DFT results

[DFT-r2SCAN] Pt3Ni4 [R3m], (11-20) surface, 6.6 Å film: magnetic moment = 0.72 μB/atom